DFT results

* amorphous InGaZnO4 (cooled at 270 K/ps), Zn atom (with a share of the trapped electrons; neighbours O at 1.91, 1.94 and 1.94 Å; nearest metal Zn at 2.42 Å; 3.64 Å from the defect) at interstitial H (charge -1; as a hydroxyl; nearest metals In at 2.7 Å, In at 2.8 Å, Ga at 3.2 Å, In at 3.5 Å and Zn at 3.5 Å): LAK ΔSCF on r2SCAN geometries (remark: not checked against measurements; a learned potential made the glass; it may ionize in a larger cell; metals trap two of the electrons, and in HSE06 such forms are almost never as stable as charge +1; without the cell's charged background, about 0.2 eV higher per unit of positive charge) zinc 2p core-level binding energy minus its mean value in the film without defects -0.72 eV